Simulation summary

Sn5S2Se2Te (R3m); PET-OMat-S (machine-learned potential); bulk modulus 33 GPa
Mo2WTaN4 (P-3m1); SevenNet-0 (machine-learned potential); bulk modulus 370 GPa